Simulation summary

The neutral oxygen vacancy (site 2 of 2) in K2PbCr2O8 (R-3m) (relative to the pure elements, supercell of 26 atoms) was studied in GGA-PBEsol, where its defect formation energy equals 3.18 eV. Within LDA, CsRh2As2 (I4/mmm) (remark: doubtful: it includes the strain energy of another functional's geometry) is found to have an energy of formation of -0.63 eV/atom. Within r²SCAN, Cd4AsSe2I (I-4) is found to have a hole mass (harmonic mean over directions) of 0.229 m_e. Within WC, a (001) thin film of ScZnIn2 (approximately 7 Å in thickness, {0001}-oriented with respect to the parent hexagonal axes) is found to have a work function of 3.98 eV. Within r²SCAN, the (100) Co2PtNi4 surface (Imm2) (3.8 Å thick film) is found to have a net moment of 1.15 μB/atom. Yttrium substituting for chromium in chromium gallium carbide MAX phase (1 of 16 replaced) was studied in r²SCAN (remark: doubtful), where its substitution energy equals -1.64 eV. Within GGA-PBEsol, germanium substituting for antimony (5-fold site) in uranium diantimonide (P4/nmm) (1 of 16 replaced) is found to have a density of states within about 0.4 eV of the Fermi level of 2.173 states/eV per atom, a spin polarisation near the Fermi level of 2.67 %, a net spin moment of the cell of 0.528 μB and a largest spin moment on one atom of 1.760 μB. Within mBEEF, Ga2AlN2P (Imm2) is found to have a calculated widest gap near the Fermi level of 0.559 eV and a calculated gap between filled and empty levels of 0.559 eV. A neutral native oxygen interstitial in CsRbK2OI2 (I4mm) (supercell size: 35 atoms) was studied in HSE06, where its calculated widest gap near the Fermi level equals 2.595 eV and its calculated gap between filled and empty levels equals 2.595 eV. Copper substituting for nickel in ScMnNi4 (F-43m) (1 of 16 replaced) was studied in HSE06, where its substitution energy equals 0.38 eV. Fe5Ga (C2/m) was studied in MACE-MPA-0 (machine-learned potential), where its shear modulus (Hill average) equals 78.10 GPa, its Young's modulus (Hill average) equals 204.8 GPa, its highest zone-centre vibration of the computed cell equals 272.1 cm⁻¹, its Poisson's ratio (Hill average) equals 0.311, its longitudinal speed of sound in a polycrystal equals 5.996 km/s and its transverse speed of sound in a polycrystal equals 3.139 km/s. Within optB88-vdW, the neutral palladium vacancy (site 1 of 2) in La8PtPd5 (I-4) (relative to the pure elements, supercell of 28 atoms) (remark: doubtful: it includes the strain energy of another functional's geometry) is found to have a defect formation energy of 1.96 eV. Within sX-LDA, a (100) thin film of CdHgS2 (roughly 10 Å in thickness, a {110} face of the cubic parent, outermost sulfur substituted with tellurium) is found to have an ionization energy of 5.32 eV. Within GGA-PBEsol, the (001) Cu2InSn surface (Pmmn) (7.1 Å thick film) is found to have a surface energy of 0.95 J/m2. Within HSE06, a neutral W interstitial in W2SSe3 (Imm2) (24-atom cell, from the pure elements) (remark: doubtful: it includes the strain energy of another functional's geometry) is found to have a defect formation energy of 4.92 eV. Within r²SCAN, the (100) Rb2NiBr5 surface (I4mm) (18.6 Å thick film) is found to have a net moment of 0.12 μB/atom. the (010) Ni3Sn2Sb2 surface (Cm) (6.0 Å thick film) was studied in MACE-MPA-0 (machine-learned potential), where its surface energy equals 0.84 J/m2. Neutral tantalum on the hafnium site (next to 3 S and 3 Se) in Hf2TaS2Se4 (P3m1) (relative to the pure elements, supercell of 36 atoms) was studied in rVV10, where its defect formation energy equals 1.86 eV. Al substituting for Ga in PuGa3 (P63/mmc) (1 in 18) was studied in LDA (remark: not the ground state; doubtful: it includes the strain energy of another functional's geometry), where its substitution energy equals 0.15 eV. Within HSE06, the (001) Y2ZrSb3 surface (I4/mmm) (9.0 Å thick film) is found to have a work function of 3.43 eV. Within HSE06, the (001) ScPtIn2 surface (Cmcm) (15.1 Å thick film) is found to have a density of states within about 0.2 eV of the Fermi level of 0.339 states/eV per atom. the (110) Hf2MnIn surface (P4/mmm) (6.6 Å thick film) was studied in GGA-PBEsol, where its work function equals 4.34 eV. Within HSE06, the (110) NbCuAl surface (I4mm) (4.1 Å thick film) is found to have a work function of 4.44 eV. Within r²SCAN, the (010) NbWAl6 surface (C2/m) (9.7 Å thick film) is found to have a surface energy of 1.89 J/m2.